Simulation summary

At the r2SCAN level, tetragonal Yb2Pd2Cd in P4/mbm shows a volume of 21.7 Å³ per atom. At the r2SCAN level, Zr3Ti3Ga2Si in P-62m shows a formation energy of -0.64 eV per atom. According to r2SCAN, rhombohedral Cs2LiGa3F12 in R-3m has an electron density of states mass of 0.56 m_e, an effective density of conduction states at 300 K of 1e+19 per cm³, a distance to the next conduction band of 2.91 eV, a hole mass of 11 m_e, a hole density of states mass of 18 m_e and an effective density of valence states at 300 K of 1.9e+21 per cm³. At the r2SCAN level, triclinic Sc3CrMn8 in P1 shows a volume of 16.7 Å³ per atom.